Simulation summary

formula	symmetry	functional	remark	maximum zone-center phonon frequency (no LO-TO splitting) [cm⁻¹]
tetragonal Mg<sub>2</sub>Hg<sub>3</sub>S<sub>4</sub>Se	I-4m2	GGA-PBEsol	without LO-TO splitting	346